Computed values

[r2SCAN] amorphous InGaZnO4 (cooled at 270 K/ps), O atom (bonded to 2 In and 1 Zn; 3.89 Å from the defect) at interstitial H (charge +1; as a hydroxyl; nearest metals Zn at 2.2 Å, Ga at 2.4 Å, Zn at 2.6 Å, Zn at 2.7 Å and In at 2.7 Å) (remark: not checked against measurements; a learned potential made the glass; without the cell's charged background, about 0.2 eV higher per unit of positive charge; with the core hole its sign may differ): O 1s binding energy shift in the initial-state approximation, relative to the O mean in the pristine film = 0.00 eV, initial-state chemical shift of the O 1s XPS binding energy from the same atom's defect-free value = 0.02 eV